Calculated properties

Q: What does r2SCAN meta-GGA give for rhombohedral TiBaO3 (uniaxial strain ∥ [11-20]: +1.5%)?
A: The static relative permittivity is 240.
Experimentally, unstrained TiBaO3 (trigonal perovskite, R3m) has a static permittivity of 500 (173 to 203 K, approximate, below 100 MHz).

Q: What does MACE-MPA-0 (machine-learned potential) give for Ru2W (P-1, no. 2) (remark: doubtful)?
A: The G_H is 87.99 GPa, the VRH Young's modulus is 242.6 GPa, the Poisson's ratio (Voigt–Reuss–Hill average) is 0.379, the isotropic aggregate V_P is 5.583 km s⁻¹, the transverse elastic wave velocity in the polycrystal is 2.467 km s⁻¹ and the elastic-constant Debye temperature T_D is 337.8 K.